First-principles data

Within r2SCAN+rVV10, the reaction MoO2Cl2 → MoO2Cl* + Cl* at a full inhibitor layer of phenylphosphonic acid (bound by PhPO3H2 → PC6H6O3* + ½ H2; 2.0 per nm²) on clean (110) surface of molybdenum (1.54 nm² surface unit cell) (remark: not checked against measurements; other bonds change too) is found to have a reaction energy with the products still adsorbed, referenced to the separated reactants of -2.07 eV.
Within optB88-vdW//r2SCAN+rVV10, the reaction C2H5O* → C2H5* + O* at a full inhibitor layer of ethanol (bound by EtOH → C2H5O* + ½ H2; 6.7 per nm²) on clean TiN(100) (1.78 nm² surface unit cell) (remark: r2SCAN+rVV10 missed its lab check on layers' densities and losses; the products may lie far above their lowest places) is found to have a ΔE_rxn (adsorbed products) of 0.84 eV.